DFT results

Task: estimate the DFT (PBEsol) result for AuGaNiPt (space group P4/nmm) (1 + 1 superlattice).
Answer: electronic density of states near the Fermi level (within about 0.4 eV) 0.661 states/eV per atom, arithmetic mean of the Voigt and Reuss shear moduli 50.10 GPa, Hill-averaged Young's modulus 138.5 GPa, Poisson's ratio (Voigt–Reuss–Hill average) 0.382, polycrystalline longitudinal sound velocity 4.137 km/s and polycrystalline shear wave velocity 1.807 km/s

Q: What does hybrid DFT (HSE06) give for AgCdY₂ (space group Fm3̄m)?
A: The theoretical bandgap energy is 0.00 eV.

Q: What does DFT (PBEsol) give for Mg4PdPtCu6 (space group R-3m) (2 + 2 superlattice)?
A: The ΔEf is -0.32 eV atom⁻¹.

Task: estimate the DFT (PBEsol) result for MoO₂Y₂ (space group I4/mmm).
Answer: elastic Debye temperature θD 321.0 K